DFT results

Within PBEsol, a (110)-oriented surface of Fe5 Sb4 (I4/m) (6.5 Å film) is found to have a density of states within about 0.2 eV of the Fermi energy of 0.806 states/eV per atom, a spin polarization ratio near the Fermi energy of -21.76 % and a maximum local spin moment of 2.168 μB.
The (110) surface of Au8Ga2Sb (C2/m) (7.5 Å film) was studied in PBEsol (remark: doubtful), where its density of states within about 0.2 eV of the Fermi energy equals 0.272 states/eV per atom.
Within r2SCAN, a slab model of the (010) surface of C2 N1 Te3 Y6 (about 11 Å thick ({11-20} on the underlying hexagonal axes), with Se for the outermost Te) is found to have a density of states within about 0.2 eV of the Fermi energy of 0.435 states/eV per atom.
Within HSE06, a (10-10)-oriented surface of Ge2 Ni3 Zr1 (P63/mmc) (3.4 Å film) is found to have a density of states within about 0.2 eV of the Fermi energy of 0.510 states/eV per atom.